We ran r²SCAN on famatinite Cu3SbS4 (space group I-42m) (+1% uniaxial strain along [001], other dimensions held) and found that its average nearest-neighbour interatomic distance is 2.315 Å, its shortest Sb–neighbor distance in the first coordination shell is 2.445 Å and its maximum distance from Sb to its first-shell neighbors is 2.445 Å. When cubic Rh3Co (space group Pm-3m) (under uniaxial strain of +1.5% in the [110] direction, other dimensions fixed) is calculated with GGA-PBEsol, the average nearest-neighbour interatomic distance is 2.632 Å, the shortest Rh–neighbor distance in the first coordination shell is 2.632 Å and the maximum distance from Rh to its first-shell neighbors is 2.672 Å. We ran r²SCAN on Zr6FeGaSn (space group P-6) (-3% biaxial strain in the (0001) plane, other dimensions held) and found that its average nearest-neighbour interatomic distance is 2.716 Å, its shortest Sn–neighbor distance in the first coordination shell is 2.970 Å and its maximum distance from Sn to its first-shell neighbors is 3.391 Å. When Pb3Zn5S6Te2 (space group P3m1) (on the lattice of Cd3Zn5S6Te2) is calculated with r²SCAN, the average nearest-neighbour interatomic distance is 2.404 Å and the average of the 4 shortest interatomic distances from the Pb site is 2.721 Å. We ran r²SCAN on kesterite Cu2ZnSnSe4 (strained +4.5% in shear between [100] and [001]) and found that its average nearest-neighbour interatomic distance is 2.437 Å, its shortest Zn–neighbor distance in the first coordination shell is 2.451 Å and its maximum distance from Zn to its first-shell neighbors is 2.477 Å. We ran r²SCAN on rhombohedral Ti3NbC2N2 (space group R3m) (under uniaxial strain of -4.5% in the [11-20] direction, other dimensions fixed) and found that its average nearest-neighbour interatomic distance is 2.095 Å, its shortest Nb–neighbor distance in the first coordination shell is 2.152 Å and its maximum distance from Nb to its first-shell neighbors is 2.227 Å. We ran r²SCAN on trigonal Hg2SeTe (space group P3m1) (cell parameters taken from Cd2SeTe) and found that its average nearest-neighbour interatomic distance is 2.717 Å and its average of the 4 shortest interatomic distances from the Hg site is 2.752 Å. We ran r²SCAN on Ag3InSnBi (space group R3) (+4.5% shear strain between [0001] and [1-100]) (remark: doubtful: the cells may differ in a second way, such as a distortion that only some of them made, so their differences needn't come from the stated change) and found that its average nearest-neighbour interatomic distance is 2.921 Å, its shortest In–neighbor distance in the first coordination shell is 3.042 Å and its maximum distance from In to its first-shell neighbors is 3.660 Å. When Ti2Nb2C3 (space group C2/m) (on the lattice of W2Nb2C3) is calculated with r²SCAN, the average nearest-neighbour interatomic distance is 2.131 Å and the average of the 5 shortest interatomic distances from the Ti site is 2.163 Å. When body-centered cubic Mo (ε_biax = -2.25% in the (111) plane, all other strains zero) is calculated with r²SCAN, the average nearest-neighbour interatomic distance is 2.676 Å, the shortest Mo–neighbor distance in the first coordination shell is 2.676 Å and the maximum distance from Mo to its first-shell neighbors is 2.731 Å. When MgRuCuZn (space group Pmmm) (+3.6% biaxial strain in the (001) plane, other dimensions held) is calculated with r²SCAN, the average nearest-neighbour interatomic distance is 2.684 Å, the shortest Zn–neighbor distance in the first coordination shell is 2.684 Å and the maximum distance from Zn to its first-shell neighbors is 2.896 Å. When orthorhombic CeNi (space group Cmcm) (under uniaxial strain of +1% in the [010] direction, other dimensions fixed) is calculated with r²SCAN, the average nearest-neighbour interatomic distance is 2.762 Å, the shortest Ce–neighbor distance in the first coordination shell is 2.796 Å and the maximum distance from Ce to its first-shell neighbors is 3.152 Å. When Y9In3O2 (space group P-3m1) (+1.8% shear strain between [11-20] and [1-100]) is calculated with r²SCAN, the average nearest-neighbour interatomic distance is 2.607 Å, the shortest Y–neighbor distance in the first coordination shell is 2.356 Å and the maximum distance from Y to its first-shell neighbors is 2.434 Å. We ran GGA-PBEsol on orthorhombic Cu2Au3Ge (space group Cmmm) (cell parameters taken from Cu2Au3Sn) and found that its average nearest-neighbour interatomic distance is 2.750 Å and its average of the 12 shortest interatomic distances from the Ge site is 2.860 Å. When orthorhombic TaIr2 (space group Cmmm) (under uniaxial strain of -4.5% in the [100] direction, other dimensions fixed) is calculated with r²SCAN, the average nearest-neighbour interatomic distance is 2.684 Å, the shortest Ir–neighbor distance in the first coordination shell is 2.670 Å and the maximum distance from Ir to its first-shell neighbors is 2.885 Å. When orthorhombic LaMn2Si2N (space group Cmmm) (under uniaxial strain of +1% in the [100] direction, other dimensions fixed) is calculated with GGA-PBEsol, the average nearest-neighbour interatomic distance is 2.245 Å, the shortest N–neighbor distance in the first coordination shell is 1.985 Å and the maximum distance from N to its first-shell neighbors is 1.985 Å. When trigonal Sn3SeTe2 (space group P-3m1) (under uniaxial strain of +1% in the [0001] direction, other dimensions fixed) is calculated with r²SCAN, the average nearest-neighbour interatomic distance is 3.115 Å, the shortest Se–neighbor distance in the first coordination shell is 3.049 Å and the maximum distance from Se to its first-shell neighbors is 3.049 Å. When triclinic Fe3AlInSi3 (space group P-1) (ε_biax = +2% in the (001) plane, all other strains zero) is calculated with HSE, the average nearest-neighbour interatomic distance is 2.325 Å, the shortest Fe–neighbor distance in the first coordination shell is 2.235 Å and the maximum distance from Fe to its first-shell neighbors is 2.895 Å. When Ca2CrVO6 (space group C2/m) (on the lattice of Ca2CrTaO6) is calculated with r²SCAN, the average nearest-neighbour interatomic distance is 2.022 Å and the average of the 6 shortest interatomic distances from the V site is 1.912 Å. When tetragonal V5RhIn2 (space group P-4m2) (strained +4.5% in shear between [100] and [001]) is calculated with r²SCAN, the average nearest-neighbour interatomic distance is 2.513 Å, the shortest Rh–neighbor distance in the first coordination shell is 2.491 Å and the maximum distance from Rh to its first-shell neighbors is 3.104 Å. We ran HSE on α-WSnO4 (strained +3.6% in shear between [010] and [001]) and found that its average nearest-neighbour interatomic distance is 1.888 Å, its shortest W–neighbor distance in the first coordination shell is 1.794 Å and its maximum distance from W to its first-shell neighbors is 2.150 Å. We ran r²SCAN on rhombohedral In4Al3As4Bi3 (space group R3m) (cell parameters taken from In4Al3As4Sb3) and found that its average nearest-neighbour interatomic distance is 2.597 Å and its average of the 4 shortest interatomic distances from the Bi site is 2.760 Å. We ran r²SCAN on monoclinic In3Ga4SbAs6 (space group Cm) (ε_biax = +2% in the (001) plane, all other strains zero) and found that its average nearest-neighbour interatomic distance is 2.540 Å, its shortest Ga–neighbor distance in the first coordination shell is 2.474 Å and its maximum distance from Ga to its first-shell neighbors is 2.660 Å. We ran r²SCAN on tetragonal Fe4Co2SiGe (space group P-4m2) (strained +4.5% in shear between [001] and [100]) and found that its average nearest-neighbour interatomic distance is 2.377 Å, its shortest Fe–neighbor distance in the first coordination shell is 2.370 Å and its maximum distance from Fe to its first-shell neighbors is 2.875 Å. We ran r²SCAN on orthorhombic La2PtLi (space group Pmc2_1) (cell parameters taken from La2PtPd) and found that its average nearest-neighbour interatomic distance is 2.861 Å and its average of the 9 shortest interatomic distances from the Li site is 3.070 Å. When C6F8O4 (space group P-1) (+3% uniaxial strain along [100], other dimensions held) is calculated with HSE06+D3, the average nearest-neighbour interatomic distance is 1.302 Å, the shortest O–neighbor distance in the first coordination shell is 1.195 Å and the maximum distance from O to its first-shell neighbors is 1.382 Å. We ran r²SCAN on trigonal Mg7Bi2 (space group P-31m) (cell parameters taken from In7Bi2) and found that its average nearest-neighbour interatomic distance is 3.340 Å and its average of the 12 shortest interatomic distances from the Mg site is 3.402 Å. We ran r²SCAN on tetragonal Rh4NiAl5 (space group P4/mmm) (cell parameters taken from Co4NiAl5) and found that its average nearest-neighbour interatomic distance is 2.441 Å and its average of the 8 shortest interatomic distances from the Rh site is 2.471 Å. When tetragonal MnFe3S4 (space group P-42m) (cell parameters taken from MnFe3Se4) is calculated with GGA-PBEsol, the average nearest-neighbour interatomic distance is 2.192 Å and the average of the 4 shortest interatomic distances from the S site is 2.231 Å. When trigonal CoPtNi (space group P3m1) (ε_biax = +3% in the (11-20) plane, all other strains zero) is calculated with GGA-PBEsol, the average nearest-neighbour interatomic distance is 2.521 Å, the shortest Ni–neighbor distance in the first coordination shell is 2.470 Å and the maximum distance from Ni to its first-shell neighbors is 2.737 Å. We ran GGA-PBEsol on RbMnS2 (space group I-4m2) (on the lattice of RbMnSe2) and found that its average nearest-neighbour interatomic distance is 2.627 Å and its average of the 2 shortest interatomic distances from the S site is 2.303 Å. When rhombohedral Cd3SnSe2Te2 (space group R3m) (cell parameters taken from Pb3SnSe2Te2) is calculated with r²SCAN, the average nearest-neighbour interatomic distance is 2.804 Å and the average of the 6 shortest interatomic distances from the Cd site is 3.208 Å.